DFT results

N vacancy near the Si3N4/Al0.25Ga0.75N interface, polar faces of Al0.25Ga0.75N, 1.2 Å into the amorphous Si3N4 from interface 1, the metal face, (0001), of Al0.25Ga0.75N against Si3N4, at a site bonded to 1 Ga + 2 Si; HISS (remark: one site in one model; shallow levels aren't counted); charge state with minimum formation energy at the Al0.25Ga0.75N VBM: 3 e; stable charge q at the Al0.25Ga0.75N conduction-band edge Fermi level position: -1 e